Simulation summary

Formula & Symmetry & Method & Result \\
\hline
Ta4BTe4 & Pbam & r2SCAN+rVV10 & 5p orbital population per Te atom (occupied states) 4.3; band center ε_5p − EF of occupied Te states -2.85 eV \\
Ni1 P1 Y2 & Amm2 & r²SCAN & L* value 75; CIELAB red-green coordinate a* -2; colour coordinate b* 4; C* 4 \\
Ca1 F4 Ni1 & C2/c & HSE & calculated Eg (direct) 6.40 eV \\
Fe1 H6 Li3 Na1 & R-3m & r²SCAN & density of states effective mass for electrons 2.1 mₑ; effective density of states at the conduction band edge at room temperature 7.9e+19 cm⁻³; splitting between the lowest and second-lowest conduction bands 0.00 eV; hole effective mass 8.6 mₑ; m*_DOS,h 13 mₑ; effective density of states at the valence band edge at room temperature 1.1e+21 cm⁻³ \\
LiBaScS3 & Cmcm & HSE & calculated Eg (direct) 2.65 eV; calculated electronic band gap Eg with SOC included 2.39 eV \\
Ba1 Mn4 O12 Sr3 & P-6m2 & r2SCAN+U shifted to the HSE06 gap & ordinary index no at 589 nm (E ⊥ c) 2.36; index of refraction along c at a wavelength of 589 nm 2.52 \\
In1 O6 Sb1 Sr2 & Fm-3m & r²SCAN & electron effective mass m* 0.24 mₑ \\
KTl2CrCl6 & P21/c & r2SCAN+U+rVV10 & VBM offset between the two spin channels 0.14 eV; width of the fully spin-polarized energy window above the CBM 1.20 eV \\